Calculated properties

Formula; System; Method; Remark; Result
amorphous phase of Al3O3N; reaction Al-O + H2O → Al-OH + H-O of one molecule with one Al-O bond, single bond of length 1.74 Å chosen for a low saddle-point energy, nearest neighbours 3 O and 1 N for the attacked Al and 3 Al for the leaving O, angles to the bond at the latter 117° and 126°; r2SCAN+rVV10; "a learned potential made the glass; other bonds change too"; zero-point energy correction to the pre-reaction complex energy (relative to the free gas and the empty glass) 0.12 eV
RuAl (CsCl-type) Σ7(321)[-111] STGB with S substituted for Ru; number of solute atoms per unit GB area = 3.0 nm⁻²; PBEsol + Landauer transport; "the same calculation in r2SCAN missed its lab check on pure metals' clean boundaries; may not be converged"; "solute-induced increase in specific grain boundary resistance 0.57 fΩ m²; ASR (area-specific resistance) 1.64 fΩ m²; 1 − T̄ (T̄ = mean electron transmission probability) 69.1 %; ballistic Landauer conductance per unit area 0.4227 ×10¹⁵ S/m²"
reaction MoCpCl2* → MoCpCl* + Cl* on Mo(110); -; RPBE//rev-vdW-DF2; "the saddle has no imaginary mode on a rigid slab; the saddle is mainly another motion than the bond's breaking"; barrier height from the adsorbed reactant to the transition state 0.19 eV
cyclo[CH(SiH)CHCHCHCH](ads) → C5H5(ads) + SiH(ads) over Si-terminated NiSi2 (111); -; rev-vdW-DF2; this method missed its lab check; barrier height from the adsorbed reactant to the transition state 0.47 eV
amorphous SiO2 with 4.1 OH per nm²; "(cyclopentadienyl)tris(dimethylamido)hafnium adsorbed on a full inhibitor layer of butyltrihydroxysilane (bound by Si(nBu)(OH)3 + H* → SiC4H11O2* + H2O; 2.8 per nm²), less one molecule per cell,, 1.45 nm² cell, gas at 10 Pa"; transition-state theory on rev-vdW-DF2//r2SCAN+rVV10; "not checked against measurements; a better pose may have been missed; one patch of a glass that a learned potential made; the slab has a lower form; with estimated vibrations"; log10 of the equilibrium site occupancy (fraction of sites) by the intact molecule at 250 °C, neglecting reactions -9.2
Ba3Hf2O7 in the Ruddlesden-Popper structure; (001) film at +2% biaxial strain, space group Cmcm, the ideal Ruddlesden-Popper cell's axes a ≤ b; PBEsol; "the same calculation in PBEsol on the r2SCAN+rVV10 structure missed its lab check; functionals give different space groups"; "clamped-ion permittivity ε∞,a 4.49; high-frequency dielectric constant along b 4.49; c-axis electronic dielectric constant 4.58"
peroxo species hosting self-trapped holes (charge state +2) in reduced-density a-InGaZnO4 (4.75 g/cm³); residing within a few Å of an O atom with states at the top of the valence band, original first shell: 1 Zn at 1.87 Å, 2 In at 2.08 and 2.10 Å; DD-PBE0; "a learned potential made the glass; not checked against measurements, and a related check on crystals missed; one site in one model"; "(2+/0) level's depth below the conduction band minimum 2.50 eV; (2+/0) level relative to the valence band maximum 1.73 eV"
the gas-phase dissociation MoF3Cl3 → MoF3Cl2 + Cl; -; PBE0-D3(BJ)//ωB97X-D3(BJ); not checked against measurements; D_0 1.62 eV